formula  case  theory  remark  ¹⁷O isotropic hyperfine coupling constant [MHz]  smallest-magnitude principal component of the oxygen-17 hyperfine interaction [MHz]  ¹⁷O HFC tensor principal value of intermediate magnitude [MHz]  ¹⁷O hyperfine principal value (largest in magnitude) [MHz]
amorphous InGaZnO₄ cooled from the melt at 270 K/ps  O atom (neighbours Ga at 1.87 Å (which has 4 O), In at 2.08 Å (5 O), In at 2.17 Å (4 O), Zn at 2.37 Å (6 O); 3.44 Å from the defect) at an O vacancy (charge +1; the missing O was bonded to 2 In, 1 Ga and 1 Zn; nearest metals In at 1.9 Å, Zn at 2.3 Å, In at 2.8 Å, Ga at 3.3 Å and Ga at 3.4 Å)  HSE06 on r²SCAN geometries  not checked against measurements; a learned potential made the glass; it may ionize in a larger cell; this form is never the stable one in HSE06  -87.0  -76.0  -76.0  -109
amorphous GaZnO_x (Ga/Zn = 5/1)  O atom (neighbours Ga at 1.82 Å (which has 3 O), Ga at 1.86 Å (4 O), Ga at 2.35 Å (5 O); 2.84 Å from the defect) at an O vacancy holding one H (charge 0; as H on metal; the missing O was bonded to 3 Ga and 1 Zn; nearest metals Ga at 1.6 Å, Ga at 1.9 Å, Ga at 2.3 Å, Zn at 2.7 Å and Ga at 3.4 Å)  HSE06 on r²SCAN geometries  not checked against measurements; a learned potential made the glass; this form is never the stable one in HSE06  -64.0  -43.0  -44.0  -106